{"compound": "orthorhombic Ti2ZrSi", "space_group": "Cmcm", "method": "r²SCAN", "magnetic moment [μ_B/atom]": 0.00}
{"compound": "tetragonal Zn3AgSc4", "space_group": "P4/mmm", "method": "r²SCAN", "remark": "metallic, and in good metals electrons carry most of the heat", "Pugh's ratio B/G": 1.86, "longitudinal wave velocity [km s⁻¹]": 5.19, "transverse wave speed c_T [km s⁻¹]": 2.90, "average sound velocity [km s⁻¹]": 3.23, "θ_Debye [K]": 362, "κ_L,min [W/mK]": 0.86}
{"compound": "cubic GaAgMgSc", "space_group": "F-43m", "method": "r²SCAN", "λ_dip (reflectance) [nm]": 480, "dip reflectance [%]": 40}
{"compound": "triclinic ZrAg2SrCl8", "space_group": "P-1", "method": "HSE06", "calculated minimum direct band gap [eV]": 3.47, "calculated energy gap including spin-orbit interaction [eV]": 3.31}